First-principles data

At the r²SCAN level, Hf2CuZn16 (R3m) shows a DOS(E_F) (with SOC) of 0.20 per eV per atom and a cohesive energy including spin-orbit coupling of 2.21 eV/atom.
At the r2SCAN+U+rVV10 level, TlCu2OsCl8 (P-1) shows a DOS(E_F) (with SOC) of 0.22 per eV per atom.